Computed values

DFT (LDA) predicts that PSnF7 (#2) has a formation energy of -2.67 eV per atom. MS0 predicts that Hf2Pt3Ni3 (#47) has a density of states within about 0.2 eV of the Fermi level of 0.177 states/eV per atom. DFT-r2SCAN predicts that Mn4Cu3Al (Immm) (at 3 GPa) has a lattice constant a of 3.961 Å, a lattice constant b of 4.016 Å, a lattice constant c of 11.22 Å, a density of 8.135 g/cm³, a mean distance to the nearest neighbour of 2.340 Å and a shortest distance from Mn to its first shell of neighbours of 2.278 Å. DFT-PBEsol gives ZrPd3Ge2Si2 (#6) an elastic Debye temperature of 266.0 K. DFT-PBEsol gives FePtPdNi (#25) a longest distance from Ni to its first shell of neighbours of 2.666 Å. Stillinger-Weber (force field) gives Cd3ZnS2Te2 (P3m1) a shear modulus (Hill average) of 27.50 GPa, a Young's modulus (Hill average) of 70.45 GPa, an elastic constant C11 of 87.97 GPa, an elastic constant C12 of 34.50 GPa, an elastic constant C13 of 34.54 GPa and an elastic constant C33 of 100.5 GPa. DFT-PBEsol gives cubic Hf3N4 (+1.2% uniaxial strain along [111]) a theoretical smallest direct gap of 1.006 eV. When unstrained Hf3N4 (cubic Th3P4 type, I-43d) is measured, the band gap is 1.8 eV (nearly direct; spectroscopy combined with theory, soft X-ray spectroscopy). DFT (LDA) gives PbSnO2 (#59) (on the lattice of BaSnO2) a theoretical band gap of 0.66 eV. SCAN+rVV10 predicts that La3Al15Si5O37 (#9) (remark: doubtful: it includes the strain energy of another functional's geometry) has a formation energy of -3.31 eV per atom. HSEsol predicts that Co5PbGe (#123) has a magnetic moment of 1.30 μB per atom. DFT-r2SCAN predicts that CoTi2Si2 (#12) has a formation energy of -0.76 eV per atom. r2SCAN0 predicts that TiSeS4 (P2/m) (-3.6% biaxial strain in the (100) plane, other dimensions held) has a theoretical band gap of 1.69 eV. DFT-r2SCAN gives Sc2Ti2Ni7Pd5 (I-42m) (-1.5% biaxial strain in the (001) plane) a lattice constant a of 5.236 Å, a lattice constant c of 15.39 Å, a density of 8.880 g/cm³, a mean distance to the nearest neighbour of 2.602 Å, a shortest distance from Ni to its first shell of neighbours of 2.586 Å and a longest distance from Ni to its first shell of neighbours of 2.735 Å. WC predicts that LuCuCoP2 (#119) has a volume of 13.6 Å³ per atom. r2SCAN+D3(BJ) gives InSbSe4 (P1) a density of states within about 0.4 eV of the Fermi level of 0.344 states/eV per atom. LDA (VWN) predicts that Pr2Fe2O3Se2 (#139) (+1.5% biaxial strain in the (001) plane) has a density of states within about 0.2 eV of the Fermi level of 2.948 states/eV per atom, a spin polarisation near the Fermi level of 73.90 % and a largest spin moment on one atom of 2.828 μB.